First-principles data

When bond cleavage in adsorbed SiH3N(C(CH3)(NCH(CH3)2))(CH(CH3)2) yielding the adsorbates iPr-amd and SiH3 on silicon-terminated CoSi2(111) (iPr-amd: N,N'-diisopropylacetamidinate) is calculated with harmonic transition-state theory on optB88-vdW//rev-vdW-DF2 (remark: the same calculation in rev-vdW-DF2 missed its lab check on barriers; a lower, chelated state may have been missed), the log10 of the forward rate constant in s⁻¹ (200 °C) is 4.7, the log10 of the forward rate constant in s⁻¹ (300 °C) is 6.1 and the log10 of the forward rate constant in s⁻¹ (400 °C) is 7.1. When the reaction Ta(NH3)Cp(CO)* → Ta(NH2)Cp(CO)* + H* on N-terminated ε-TaN(10-11) is calculated with harmonic transition-state theory on rev-vdW-DF2 (remark: this method missed its lab check on barriers; the barrier may be too low, as DFT didn't follow the whole path), the log10 of the forward rate constant in s⁻¹ (200 °C) is 4.1.